Calculated properties

cubic Au2ZrAl (110) surface [Fm-3m]
functional: r2SCAN
E_surf: 1.37 J m⁻²

L10 iron palladium (100) surface
functional: r2SCAN
E_surf: 1.94 J m⁻²

tetragonal GaGe2Sb (114) surface [I-42d]
functional: r2SCAN+rVV10
E_surf: 0.86 J m⁻²

Th2Si3 [Imm2], (001) surface
functional: r2SCAN
E_surf: 0.98 J m⁻²